rhombohedral SnSb₂O₆ in R3, under uniaxial strain of +1.5% in the [112̄0] direction, other dimensions fixed
functional: PBE+D3(BJ)
ΔE vs. the undeformed cell: 0.726 meV atom⁻¹
uniaxial stress (tension positive): 1.069 GPa

orthorhombic ordered Zr₀.₂₅Ti₀.₇₅N in Cmmm, (001)-plane biaxial strain: +1.6%
functional: PET-MAD-S 1.6 (machine-learned potential)
ΔE vs. the undeformed cell: 7.428 meV atom⁻¹
average in-plane stress (tensile positive): 7.229 GPa

monoclinic TaNbCN in Pm, (001)-plane biaxial strain: +1%
functional: SevenNet-l3i5 (machine-learned potential)
ΔE vs. the undeformed cell: 4.219 meV atom⁻¹
average in-plane stress (tensile positive): 5.878 GPa

SrPbTi2O6 in Pmm2, -2.25% biaxial strain in the (010) plane, other dimensions held
functional: CHGNet 0.3.0 (machine-learned potential)
ΔE vs. the undeformed cell: 8.657 meV atom⁻¹
average in-plane stress (tensile positive): -5.063 GPa

monoclinic InGaAl₂N₄ in Cm, under uniaxial strain of +2.4% in the [010] direction, other dimensions fixed
functional: SevenNet-l3i5 (machine-learned potential)
ΔE vs. the undeformed cell: 6.189 meV atom⁻¹
uniaxial stress (tension positive): 6.697 GPa

tetragonal PdNiGe in P4/nmm, (001)-plane biaxial strain: +3%
functional: MACE-MPA-0 (machine-learned potential)
ΔE vs. the undeformed cell: 15.21 meV atom⁻¹
average in-plane stress (tensile positive): 5.572 GPa

cubic K3Bi in Fm-3m, -1% uniaxial strain along [110]
functional: SevenNet-l3i5+D3(BJ) (machine-learned potential)
ΔE vs. the undeformed cell: 0.126 meV atom⁻¹
uniaxial stress (tension positive): -0.098 GPa

HfSTe, sheet, +1.5% biaxial strain in its plane
functional: GGA-PBEsol
ΔE vs. the undeformed cell: 3.990 meV atom⁻¹
average in-plane stress σ_2D (+ tensile, − compressive): 1.190 N/m

ordered In₀.₇₅Ga₀.₂₅Se, free-standing 2D crystal, uniaxial strain ε_yy = +1.2%, y in-plane and ⊥ shortest lattice vector
functional: PET-OMat-S (machine-learned potential)
ΔE vs. the undeformed cell: 0.738 meV atom⁻¹
uniaxial stress (tension positive): 0.564 N/m

wurtzite AlAs, (101̄0)-plane biaxial strain: +2.4%
functional: GGA-PBEsol
ΔE vs. the undeformed cell: 11.95 meV atom⁻¹
average in-plane stress (tensile positive): 3.359 GPa

trigonal ZrMo₂ReS₈ in P3m1, (0001)-plane biaxial strain: +2.4%
functional: PBE+D3(BJ)
ΔE vs. the undeformed cell: 14.52 meV atom⁻¹
average in-plane stress (tensile positive): 5.451 GPa

Pd3IrPt2Ge3 in Pm, -1.5% biaxial strain in the (010) plane
functional: GGA-PBEsol
remark: doubtful
ΔE vs. the undeformed cell: 3.794 meV atom⁻¹

PtNi3Ge4 in Pmc21, +1.5% uniaxial strain along [100]
functional: DFT-LDA
remark: doubtful
ΔE vs. the undeformed cell: 1.032 meV atom⁻¹

T′-La2CuO4 in I4/mmm, +1.5% uniaxial strain along [100]
functional: PET-OMAD-S (machine-learned potential)
ΔE vs. the undeformed cell: 2.165 meV atom⁻¹
uniaxial stress (tension positive): 3.171 GPa

monoclinic TiTaSi₄ in C2/m, (001) in-plane biaxial strain of +1%, no out-of-plane cell relaxation
functional: MACE-MPA-0 (machine-learned potential)
ΔE vs. the undeformed cell: 3.097 meV atom⁻¹
average in-plane stress (tensile positive): 3.360 GPa

trigonal Sn₅SiGe₆ in P3m1, (112̄0)-plane biaxial strain: -2%
functional: MS2
remark: doubtful
ΔE vs. the undeformed cell: 8.456 meV atom⁻¹

tetragonal ordered Hf₀.₇₅Zr₀.₂₅O₂ in P4̄2m, (001) in-plane biaxial strain of -2.25%, no out-of-plane cell relaxation
functional: PET-OMAD-S (machine-learned potential)
ΔE vs. the undeformed cell: 21.47 meV atom⁻¹
average in-plane stress (tensile positive): -14.92 GPa

8H-ZnS, uniaxial strain ∥ [0001]: +2%
functional: SevenNet-l3i5 (machine-learned potential)
ΔE vs. the undeformed cell: 2.621 meV atom⁻¹
uniaxial stress (tension positive): 2.082 GPa

w-AlN, shear strain of +1.2% between the [0001] and [11̄00] directions
functional: MACE-MPA-0+D3(BJ) (machine-learned potential)
ΔE vs. the undeformed cell: 0.500 meV atom⁻¹
σ_shear: 1.270 GPa

monoclinic SnCl₄ in P2/c, (001)-plane biaxial strain: +2.4%
functional: PBE+D3(BJ)
ΔE vs. the undeformed cell: 1.111 meV atom⁻¹
average in-plane stress (tensile positive): 0.376 GPa

HfVSe₂Te₂, free-standing 2D crystal, uniaxial ε = +1% along the shortest lattice translation
functional: PET-OMat-S (machine-learned potential)
ΔE vs. the undeformed cell: 0.546 meV atom⁻¹
uniaxial stress (tension positive): 0.443 N/m

beta-Si3N4 in P63/m, +2.4% biaxial strain in the (0001) plane
functional: GGA-PBEsol
ΔE vs. the undeformed cell: 20.00 meV atom⁻¹
average in-plane stress (tensile positive): 12.56 GPa

alpha-SnSe in Pnma, +0.75% uniaxial strain along [010]
functional: rev-vdW-DF2
ΔE vs. the undeformed cell: 0.156 meV atom⁻¹
uniaxial stress (tension positive): 0.345 GPa

tetragonal Sr₃ZrHf₂O₉ in P4/mmm, (001)-plane biaxial strain: +1.5%
functional: GGA-PBEsol
ΔE vs. the undeformed cell: 7.516 meV atom⁻¹
average in-plane stress (tensile positive): 5.532 GPa

tetragonal Sr₃Ru₂O₅Br₂ in I4/mmm, (001)-plane biaxial strain: -1.5%
functional: PET-OMAD-S (machine-learned potential)
ΔE vs. the undeformed cell: 1.834 meV atom⁻¹
average in-plane stress (tensile positive): -1.212 GPa

trigonal GeBi₄Te₇ in P3̄m1, (0001)-plane biaxial strain: -1%
functional: GFN1-xTB (tight binding)
ΔE vs. the undeformed cell: 0.814 meV atom⁻¹
average in-plane stress (tensile positive): -0.495 GPa

rhombohedral ordered MoS₁.₅Se₀.₅ in R3m, (0001)-plane biaxial strain: -1%
functional: GFN1-xTB (tight binding)
remark: doubtful: it relaxed to a cell whose proportions differ from the given one's by over 8%
ΔE vs. the undeformed cell: 2.061 meV atom⁻¹
average in-plane stress (tensile positive): -1.846 GPa

CaBe2Ge2-type SrPt₂As₂, under uniaxial strain of +1.5% in the [100] direction, other dimensions fixed
functional: GGA-PBE
ΔE vs. the undeformed cell: 1.661 meV atom⁻¹
uniaxial stress (tension positive): 1.814 GPa

CO2 in Ima2, -1% biaxial strain in the (010) plane
functional: GGA-PBEsol
ΔE vs. the undeformed cell: 1.997 meV atom⁻¹
average in-plane stress (tensile positive): -3.199 GPa

monoclinic TaNbO₅ in P2₁/m, (001)-plane biaxial strain: +2.4%
functional: SevenNet-l3i5 (machine-learned potential)
ΔE vs. the undeformed cell: 18.08 meV atom⁻¹
average in-plane stress (tensile positive): 8.149 GPa

orthorhombic FeCoPtNi in Pmmm, (001) in-plane biaxial strain of +1.6%, no out-of-plane cell relaxation
functional: SevenNet-l3i5 (machine-learned potential)
ΔE vs. the undeformed cell: 8.247 meV atom⁻¹
average in-plane stress (tensile positive): 6.410 GPa

trigonal WMoS₃Te in P3m1, (0001)-plane biaxial strain: +1.5%
functional: PBE+D3(BJ)
ΔE vs. the undeformed cell: 6.102 meV atom⁻¹
average in-plane stress (tensile positive): 3.431 GPa